Simulation summary

- tetragonal barium titanate (No. 99), Ir_Ba defect, with the pure elements as reservoirs: DFT-HSE06 (remark: the perfect host is probably unstable at 0 K; an unsure finite-size correction; a hybrid suits this metal reservoir poorly; not checked against measurements) defect formation energy at the valence band maximum (q = +5) 2.30 eV
- ordered ZnSe0.25S0.75 (No. 215), W_i defect, an ordered alloy, in the growth that favours it most, with chemical potentials relative to the elements of 0 eV for W: r2SCAN with HSE06 band edges (remark: a lower state may be missing; not checked against measurements) defect formation energy at the valence band maximum (q = +2) 2.38 eV, defect formation energy at the valence band maximum (q = +1) 4.08 eV, defect formation energy at the valence band maximum (q = 0) 6.53 eV, defect formation energy at the valence band maximum (q = -1) 9.27 eV, defect formation energy at the valence band maximum (q = -2) 12.95 eV, defect formation energy E^f for a mid-gap Fermi level 5.41 eV
- rhombohedral antimony telluride (No. 166), Sr_Sb defect, in the growth that favours it most, with chemical potentials relative to the elements of -4.04 eV for Sr and -0.33 eV for Sb: r2SCAN+rVV10 with HSE06 band edges + a hydrogenic model with r2SCAN's band mass (remark: an unsure finite-size correction; not checked against measurements) defect formation energy at the valence band maximum (q = 0) 0.63 eV
- cristobalite-like germanium diselenide (No. 122), P_i defect, with the pure elements as reservoirs: DFT-HSE06 (remark: a lower state may be missing; the guest may have taken a host atom's site; not checked against measurements) defect formation energy at the valence band maximum (q = +1) 1.06 eV